Computed values

V_O with added Se near the a-Al₂O₃/a-InGaZnO₄ interface, in the amorphous InGaZnO₄, 0.2 Å away from interface 1
functional: HISS
remark: one site in one model; includes a wider rearrangement of the stack; not checked against measurements
binding energy (positive if bound) relative to a free Se atom (charge +1 before and after): 1.85 eV